At the r2SCAN+U+rVV10 level, Br8Co2Cs3 (#166) shows a total magnetic moment per atom of 0.4 Bohr magnetons per atom.

According to r2SCAN+U+rVV10, ordered TiI1.5Cl1.5 (#6) has a total magnetic moment per atom of 0.0 Bohr magnetons per atom.

According to r²SCAN, Pd2RhV (#59) has a total magnetic moment per atom of 0.0 Bohr magnetons per atom.

According to r2SCAN+rVV10, Y5In2Te2 (Cmce) has a total magnetic moment per atom of 0.3 Bohr magnetons per atom.

According to r²SCAN, Rb2AsF6 (Fm-3m) has a total magnetic moment per atom of 0.0 Bohr magnetons per atom.

At the r2SCAN+U level, Br2Cl6CrLi5 (#65) shows a total magnetic moment per atom of 0.2 Bohr magnetons per atom.

According to r²SCAN, Fe9YZr2 (#166) has a total magnetic moment per atom of 1.5 Bohr magnetons per atom.

At the r²SCAN level, As2O13V4 (#1) shows a total magnetic moment per atom of 0.0 Bohr magnetons per atom.

At the r2SCAN+U level, Ag5CoF8 (#82) shows a total magnetic moment per atom of 0.3 Bohr magnetons per atom.

According to r²SCAN, CrN3Sr3 (#63) has a total magnetic moment per atom of 0.0 Bohr magnetons per atom.

According to r²SCAN, La3MnO6S3W (#176) has a total magnetic moment per atom of 0.0 Bohr magnetons per atom.

According to r²SCAN, Ca2MnSi2 (#12) has a total magnetic moment per atom of 0.0 Bohr magnetons per atom.

At the r2SCAN+U level, SrLa2Co3O9 (P-1) shows a total magnetic moment per atom of 0.5 Bohr magnetons per atom.

According to r²SCAN, MgVCo2 (P4/mmm) has a total magnetic moment per atom of 0.0 Bohr magnetons per atom.

According to r2SCAN+U, Ca2Fe5Mn3O24Sr6 (#3) has a total magnetic moment per atom of 0.6 Bohr magnetons per atom.

According to r²SCAN, BaF8K2Y (#119) has a total magnetic moment per atom of 0.1 Bohr magnetons per atom.